DFT results

formula & symmetry & functional & V/N [Å³ per atom] \\
\hline
LuBi3O6 & R-3 & r2SCAN & 16.9 \\
SrY3Te4 & I4/mmm & r²SCAN+rVV10 & 30.5 \\
Li₂MgNiO₄ & P2/c & r2SCAN & 8.4 \\
LiMgMn₂GeAs & P4mm & r2SCAN & 17.4 \\
BaPbTe & P4/nmm & r²SCAN+rVV10 & 39.6 \\
Bi₂PdGeSb₂O₁₂ & P312 & r²SCAN+rVV10 & 12.8 \\
CaPt₃S₄ & Pm3̄n & r2SCAN & 18.3 \\
GeB₂O₅ & C2 & HSE06 & 10.0 \\